| crystal | symmetry | method | result |
|---|---|---|---|
| Ge3As2Te6 | R-3m | r²SCAN+rVV10 | percentage change in lattice constant a for a volume change of 1% 0.19; Δc/c0 in percent at a ΔV/V0 of 1% 0.62 |
| 2H-GaAs | - | DFT (r2SCAN) | percentage change in lattice constant a for a volume change of 1% 0.34; Δc/c0 in percent at a ΔV/V0 of 1% 0.32 |
| GdCu2O4 | C2/c | DFT (r2SCAN) | percentage change in lattice constant a for a volume change of 1% 0.42; relative change in lattice constant b (%) for a volume expansion of 1% 0.17; Δc/c0 in percent at a ΔV/V0 of 1% 0.38 |
| TiV2C2 | Immm | DFT (r2SCAN) | percentage change in lattice constant a for a volume change of 1% 0.30; relative change in lattice constant b (%) for a volume expansion of 1% 0.25; Δc/c0 in percent at a ΔV/V0 of 1% 0.44 |
| Sc4GeSe3 | I4/mmm | DFT (r2SCAN) | percentage change in lattice constant a for a volume change of 1% 0.31; Δc/c0 in percent at a ΔV/V0 of 1% 0.38 |
| 1T-NbS2 | - | r²SCAN+rVV10 | percentage change in lattice constant a for a volume change of 1% 0.14; Δc/c0 in percent at a ΔV/V0 of 1% 0.72 |
| Sr2Ni(SeO3)2Cl2 | P2_1/c | r²SCAN+U | percentage change in lattice constant a for a volume change of 1% 0.19; relative change in lattice constant b (%) for a volume expansion of 1% 0.34; Δc/c0 in percent at a ΔV/V0 of 1% 0.44 |
| Ba4MnGa2S6F4 | Cmce | DFT (r2SCAN) | percentage change in lattice constant a for a volume change of 1% 0.30; relative change in lattice constant b (%) for a volume expansion of 1% 0.26; Δc/c0 in percent at a ΔV/V0 of 1% 0.44 |
| Zr6AlTe2 | P-62m | DFT (r2SCAN) | percentage change in lattice constant a for a volume change of 1% 0.29; Δc/c0 in percent at a ΔV/V0 of 1% 0.42 |
| HgIn | R-3m | DFT (r2SCAN) | percentage change in lattice constant a for a volume change of 1% 0.51; Δc/c0 in percent at a ΔV/V0 of 1% -0.03 |
| Al2MoO6 | P4_2/mnm | DFT (r2SCAN) | percentage change in lattice constant a for a volume change of 1% 0.38; Δc/c0 in percent at a ΔV/V0 of 1% 0.24 |
| SmPd2Al3 | P6/mmm | DFT (r2SCAN) | percentage change in lattice constant a for a volume change of 1% 0.38; Δc/c0 in percent at a ΔV/V0 of 1% 0.25 |